formula, space group, case, functional, remark, theoretical energy gap [eV], lab value
ordered Sn0.25Ge0.75, "Pmn21, no. 31", -, AM05, -, 0.00, -
Ti6Nb2VZn3, "Cmmm, no. 65", "biaxial ε∥ = +1.2%, (001) plane", HISS, -, 0.00, -
Nb2CrCu, "Fm-3m, no. 225", -, DFT-HSE06, -, 0.00, -
ordered Mg0.5Cd0.5Te, "P-4m2, no. 115", under an applied pressure of 0.5 GPa, DFT (LDA), -, 1.26, -
Ti3Bi, "Pm-3n, no. 223", -, DFT-PBEsol, -, 0.00, "Ti3Bi (phase not stated): band gap 0 eV (a metal, no gap)"
In2SnCl2Br2, "C2/m, no. 12", -, M08-HX, -, 4.05, -
LiLa2NbO6, "P21/c, no. 14", "biaxial ε∥ = +0.5%, (001) plane", HISS, -, 5.82, -
CsCaSbCl6, "P312, no. 149", -, DFT-HSE06, -, 4.43, -
Mo2TiS5Se, Cm, -, rVV10, -, 0.00, -
CsCl, "P63/mmc, no. 194", -, DFT-HSE06, -, 6.05, "CsCl (CsCl type, Pm-3m): band gap 8.3 eV (mostly low-temperature values)"
CdSbCl, "P21/m, no. 11", -, r2SCAN+D3(BJ), doubtful: it relaxed to a cell whose proportions differ from the given one's by over 8%, 0.36, -
LaLu3O6, "Pmn21, no. 31", "biaxial ε∥ = +1%, (100) plane", SG4, -, 2.33, -
LaHgHfBi3, P21/m, -, r2SCAN+D3(BJ), -, 0.00, -
Zn2GeO4, I-42m, -, evGW0@r2SCAN, -, 4.75, "Zn2GeO4 (willemite, R-3): band gap 4.6 eV"
NaLaSnO4, "P4/nmm, no. 129", -, DD-r2SCANH, -, 5.08, -
K2NaAg3Sb2, "R-3m, no. 166", -, DFT (LDA), -, 0.83, -
Sc2ZnSnO6, "R3, no. 146", uniaxial strain ε = +1% along [0001], TASK, -, 4.71, -
CdHg3O4, Pm, +2% biaxial strain in the (010) plane, DFT-r2SCAN, -, 0.56, -
trigonal Se, P3121, at 6 GPa, HSE06+D3(BJ), -, 0.79, Se (P3121) at ambient pressure: band gap 1.8 eV (0 K)
Ca3SrTaNbO9, "P3m1, no. 156", -, r2SCAN+D3(BJ), -, 3.61, -
RbSnH2, "C2, no. 5", -, DFT-HSE06, -, 2.41, -
NiAl3, Pmmm, -, WC, -, 0.00, "NiAl3 (Pnma): band gap 0 eV (metallic, no gap)"
AgZrRuRh, "F-43m, no. 216", in the MgZrRuRh lattice, HSEsol, -, 0.00, -
AgIrCuAl3, "P2/m, no. 10", -, DFT-HSE06, -, 0.00, -